TiCl4 precursor or reactant on an unpassivated monoclinic HfO2(-111) surface, molecular adsorption, coverage 0.76 nm⁻²
functional: r2SCAN+rVV10
shortest Cl(adsorbate)-Hf(surface) bond length: 2.73 Å
shortest Ti(adsorbate)-O(surface) bond length: 1.75 Å
largest Ti-Cl bond length change upon adsorption: 0.364 Å

Si-terminated HfSi(210) slab with Si2Cl6 adsorbed (bulk axes b < c < a)
functional: rev-vdW-DF2
remark: a pose with a barely broken bond is lower; some starts fell apart, so it may be short-lived
shortest adsorbate-to-substrate Cl–Hf bond distance: 2.64 Å
shortest adsorbate-surface Si-Si bond length: 2.38 Å
length of the longest Cl-Si bond within the adsorbed species: 2.36 Å
Si–Si bond distance in the adsorbate: 2.54 Å